Compound & Symmetry & Theory & Remark & Result \\
\hline
Y3RhIr2Zn3 & P-62m, No. 189 & DFT-r2SCAN & metallic, and in good metals electrons carry most of the heat & bulk over shear modulus 2.96; longitudinal sound speed 4.28 km/s; transverse sound speed 2.07 km/s; mean sound speed 2.32 km/s; Debye temperature 260 K; minimum lattice thermal conductivity 0.66 W/(m K) \\
CdSiAsP & Cc & GW (G₀W₀@r²SCAN) & - & calculated band gap 1.9 eV \\